Computed values

| Compound | Space group | System | Functional | Remark | Result |
|---|---|---|---|---|---|
| monoclinic Sr$_2$ScSbO$_6$ | - | - | r2SCAN | - | Sr-projected mean phonon frequency 129 1/cm; Sc-projected mean phonon frequency 301 1/cm; Sb-projected mean phonon frequency 254 1/cm; O-projected mean phonon frequency 408 1/cm |
| SrLaAsTe | R3m | holes | HSE06+SOC | - | S at carrier concentration 1e+18 cm⁻³ and T = 300 K 395 uV/K; S at carrier concentration 1e+19 cm⁻³ and T = 300 K 214 uV/K; S at carrier concentration 1e+20 cm⁻³ and T = 300 K 93 uV/K; S at carrier concentration 1e+21 cm⁻³ and T = 300 K 29 uV/K |
| Mg2Sn3O8 | P63mc | - | r2SCAN | - | excess energy of the non-polar reference phase over the polar crystal 290 meV per atom |
| SnNbO$_4$ | Cm, #8 | - | r2SCAN | signs depend on the cell's orientation | piezoelectric modulus d$_{31}$ 8.0 pC/N; piezoelectric modulus d$_{32}$ -10.4 pC/N; piezoelectric modulus d$_{33}$ 2.9 pC/N; piezoelectric modulus d$_{35}$ 8.2 pC/N |